We ran r2SCAN meta-GGA on W substituting for Al at the Σ3 (111)[1-10] symmetric tilt grain boundary in IrAl with the CsCl structure (one solute atom per 0.62 nm²) (remark: not checked against measurements) and found that its segregation energy from a substitutional site in bulk IrAl (negative if bound) (most stable site) is -2.98 eV.
We ran HSE06 hybrid DFT on an N vacancy near the interface of Si3N4 on the polar faces of Al0.25Ga0.75N (1.4 Å into the amorphous Si3N4 from interface 2, the N face, (000-1), of Al0.25Ga0.75N against Si3N4, at a site bonded to 3 Si, Fermi level at the VBM of Al0.25Ga0.75N, against N2 molecules) (remark: one site in one model; not checked against measurements) and found that its formation energy (charge +1) is -0.22 eV and its formation energy (charge 0) is 3.31 eV.
We ran rev-vdW-DF2 on cleavage of hydrogen from surface-bound CH3O, with HCHO and H both staying adsorbed, on Al3Ta(110) terminated by aluminum (remark: this method missed its lab check) and found that its activation barrier from the adsorbed reactant is 1.88 eV.
When the reaction N-H* + HfCp(OMe)3 → N-Hf(C5H5)(OMe)2* + MeOH (HfCp(OMe)3 = (cyclopentadienyl)trimethoxohafnium) at a full inhibitor layer of acetylacetone (enol) (bound by Hacac + NH2* → C5H7O2* + NH3; 3.4 per nm²) on a-Si3N4 with 4.3 NH2/nm² and 4.3 NH/nm² (1.16 nm² cell, gas at 10 Pa) is calculated with transition-state theory on HSE06-D3(BJ)//r²SCAN+rVV10 (remark: not checked against measurements; from a constrained structure, not a true saddle; its edge-sharing tetrahedra may be unusually reactive; one patch of a glass that a learned potential made; the slab has a lower form; with estimated vibrations), the log10 of the rate constant of the reaction from the adsorbed state in s⁻¹ (250 °C) is -36.1.
We ran RPBE//rev-vdW-DF2 on the reaction CH2C(O)CHC(CH2)O* → CH2C(O)CHC(CH)O* + H* on Ru(10-11) (remark: not checked against measurements) and found that its reaction energy (each species adsorbed separately) is 0.34 eV.
When SiGe (F-43m) at 6.25% Tl occupancy of the Si site (1.5×10²¹ Tl atoms per cm³) (ordered alloy, periodic array of neutral dopants, at the undoped r2SCAN lattice, no spin-orbit coupling) is calculated with r2SCAN meta-GGA (remark: not checked against measurements), the energy of the conduction valley at L relative to the band edge (undoped host) is 0.421 eV and the change on doping in the energy of the conduction valley at L relative to the band edge is 0.029 eV.
We ran rev-vdW-DF2 with HSE06 band edges on As on N's site in wurtzite GaN [P63mc] (with the pure elements as reservoirs) (remark: not converged with the cell's size; not checked against measurements) and found that its formation energy with Fermi level in mid gap is 3.77 eV and its most stable charge with Fermi level in mid gap is 0.00 e.
We ran r2SCAN meta-GGA on a Ga atom (bonded to 4 O; 2.86 Å from the defect) at an O vacancy holding one H (charge -1; as H on metal; the missing O was bonded to 3 Ga; nearest metals Ga at 1.7 Å, Ga at 1.9 Å, Ga at 2.2 Å, Ga at 2.7 Å and Ga at 3.2 Å) in a-Ga2O3 (remark: such values missed their lab check; a learned potential made the glass; metals trap two of the electrons, and in HSE06 such forms are almost never as stable as charge +1) and found that its quadrupole coupling C_Q of ⁷¹Ga is 27.1 MHz and its field-gradient asymmetry η is 0.60.
When HfI4 adsorbed on a full inhibitor layer of bis(dimethylamino)dimethylsilane (bound by SiMe2(NMe2)2 + H* → SiC4H12N* + C2H7N; 1.7 per nm²), less one molecule per cell, on amorphous HfO2 film surface with an areal OH density of 6.7/nm² (1.19 nm² cell) is calculated with transition-state theory on ωB97M-V//r²SCAN+rVV10 (remark: not checked against measurements; one patch of a glass that a learned potential made; with estimated vibrations), the Arrhenius activation energy of molecular desorption (250 °C) is 1.51 eV, the log10 of the rate constant of molecular desorption in s⁻¹ (150 °C) is 1.3, the log10 of the rate constant of molecular desorption in s⁻¹ (250 °C) is 4.7 and the log10 of the rate constant of molecular desorption in s⁻¹ (350 °C) is 7.0.
We ran transition-state theory on r²SCAN+rVV10 on MoO2Cl2 adsorbed on a full inhibitor layer of benzotriazole (bound by benzotriazole → C6H5N3*; 2.0 per nm²), less one molecule per cell, on clean Mo(110) (1.54 nm² cell) (remark: not checked against measurements; with estimated vibrations) and found that its Arrhenius activation energy of molecular desorption (400 °C) is 4.86 eV, its log10 of the prefactor of molecular desorption in s⁻¹ (400 °C) is 18.2, its log10 of the rate constant of molecular desorption in s⁻¹ (250 °C) is -28.7, its log10 of the rate constant of molecular desorption in s⁻¹ (400 °C) is -18.2 and its log10 of the rate constant of molecular desorption in s⁻¹ (550 °C) is -11.6.
We ran PBEsol ΔSCF on r²SCAN+rVV10 geometries on a C atom (bonded to 2 H and C, and to Ni of the surface; one of 2 alike) of intact adsorbed C2H4 on bare (110) face of NiAl (coverage 1.08 per nm²) (remark: its lab check passed, but had no case like this) and found that its core-level C 1s binding energy (from the Fermi level, calibrated to one measured line) is 284.06 eV.
We ran transition-state theory with Eckart tunneling on ωB97M-V//ωB97X-D3(BJ) on the gas-phase reaction Si(CH3)3(N(CH3)2) + SiH(OSiH3)3 → Si(CH3)3(Si(OSiH3)3) + HN(CH3)2 (second reactant: a molecular model of a hydride; surface modeled: silica) (remark: not checked against measurements) and found that its log10 of the reaction probability per collision (100 °C, high-pressure limit) is -33.0, its log10 of the reaction probability per collision (200 °C, high-pressure limit) is -27.5, its log10 of the reaction probability per collision (300 °C, high-pressure limit) is -23.9 and its log10 of the reaction probability per collision (400 °C, high-pressure limit) is -21.4.
When a substitutional beryllium impurity at the yttrium site in bixbyite yttrium(III) oxide (on the 8a site with 6 O neighbours at a mean 2.28 Å) is calculated with DD-RSH-CAM (remark: this method missed its lab check on levels), the emission width at 300 K (electron capture at charge 0) is 0.71 eV.
When gaseous WCl5(OH2) (name: aquapentachlorotungsten) is calculated with binary-encounter-Bethe (BEB) theory on Hartree-Fock orbitals with an ωB97M-V threshold (remark: not checked against measurements; its ionization threshold is unsure; Hartree-Fock's electronic state may differ from DFT's), the electron-impact ionization rate coefficient (Maxwellian electrons, kT = 2 eV) is 3.5e-16 m³/s, the electron-impact ionization rate coefficient (Maxwellian electrons, kT = 3 eV) is 3.3e-15 m³/s, the electron-impact ionization rate coefficient (Maxwellian electrons, kT = 5 eV) is 2.5e-14 m³/s and the electron-impact ionization rate coefficient (Maxwellian electrons, kT = 10 eV) is 1.4e-13 m³/s.
We ran harmonic transition-state theory on optB88-vdW//rev-vdW-DF2 on the reaction Ta(HBr)NBr2* → TaNBr2* + HBr* on N-terminated ε-TaN(10-11) (remark: the same calculation in rev-vdW-DF2 missed its lab check on barriers; no saddle, as the path falls straight to the products) and found that its log10 of the forward rate constant in s⁻¹ (200 °C) is 12.0, its log10 of the forward rate constant in s⁻¹ (300 °C) is 12.0, its log10 of the forward rate constant in s⁻¹ (400 °C) is 12.0 and its log10 of the backward rate constant in s⁻¹ (300 °C, per site at unit coverages) is 5.7.
We ran ωB97M-V/SMD//B3LYP-D4 with no outer waters on aqueous [Cr(C5H7O2)(H2O)4]²⁺ (octahedral, quartet, ligand bound by 2 carbonyl O; ligand, in any protonation state: acetylacetonate) and found that its HOMO energy is -9.369 eV, its LUMO energy (may be a diffuse state) is -0.347 eV, its continuum solvation energy is -847.0 kJ/mol and its dipole moment (about the center of mass) is 9.54 D.